Simulation summary

With DFT (PBE), we obtain for the antifluorite dilithium sulfide (110) surface (10.1 Å thick film) a computed band gap of 3.47 eV. Calculations on the GeZrO$_{4}$ (100) surface (Cmmm, no. 65) (13.1 Å thick film) with MACE-MPA-0+D3(BJ) (machine-learned potential) yield a surface energy of 1.00 J/m². Calculations on Cd$_{2}$In$_{3}$AlO$_{8}$ (R$\bar{3}$m, no. 166) with MACE-MPA-0 (machine-learned potential) yield a formation energy of -1.82 eV per atom. Calculations on a thin film exposing the (11$\bar{2}$0) face of calcium subnitride (ca. 9 Å thick) with r2SCAN+rVV10 yield a density of states within about 0.2 eV of the Fermi level of 0.301 states/eV per atom. Calculations on rocksalt magnesium monosulfide with HSE06 hybrid DFT yield a computed band gap of 3.74 eV. Calculations on the (11-20) surface of HfTaNbC3 (P3m1) (9.5 Å film) with r2SCAN meta-GGA (remark: doubtful: it includes the strain energy of another functional's geometry) yield a surface energy of 3.55 J/m². In the lab, the (110) surface of Au (Fm-3m) shows a work function of 5.2 eV (fcc, single crystal, (110) face). With DFT (PBE), we obtain for the gold (110) surface (Fm$\bar{3}$m, no. 225) (13.2 Å thick film) a work function of 4.97 eV. Calculations on the ZrNiAl (10$\bar{1}$0) surface (P$\bar{6}$2m, no. 189) (11.9 Å thick film) with r2SCAN meta-GGA (remark: doubtful: it includes the strain energy of another functional's geometry) yield a surface energy of 2.27 J/m². Calculations on a neutral Li$_{i}$ center in 2H-carborundum (P6$_{3}$mc, no. 186) (36-site supercell, μ_C at the C-rich limit) with DFT (PBEsol) yield a formation energy of 2.87 eV. Calculations on the (100) surface of MgZn2Te3 (Imm2) (6.5 Å film) with DFT (PBEsol) yield a surface energy of 0.35 J/m². Calculations on W substituting for Nb (site 3 of 3) in NbMo (Cmm2) (16.7% W) with r2SCAN meta-GGA yield a lattice constant a of 3.205 Å, a lattice constant b of 4.558 Å, a lattice constant c of 13.61 Å, a mean distance from the doped site to its 8 nearest neighbours of 2.762 Å and a change in volume per atom of -0.851 %. Calculations on Nb$_{2}$Mo$_{2}$CN$_{3}$ (P3m1, no. 156) with DFT (PBEsol) yield a density of states within about 0.4 eV of the Fermi level of 0.281 states/eV per atom.